{"formula": "O6 Pb1 Sn1 Sr2", "sg": "Fm-3m, no. 225", "xc": "r²SCAN", "electron band mass [mₑ]": 0.14}
{"formula": "NaLiZrMoO6", "sg": "R3", "xc": "GGA-PBEsol", "remark": "doubtful", "electron band mass [mₑ]": 1.19}
{"formula": "S1 Zn1", "sg": "P63mc, no. 186", "xc": "r²SCAN", "electron band mass [mₑ]": 0.19, "expt.": "S1 Zn1 (phase not stated): electron mass = 0.28 m_e (at Γ)"}
{"formula": "H5 Li1 Na4", "sg": "I4/mmm, no. 139", "xc": "r²SCAN", "electron band mass [mₑ]": 0.57}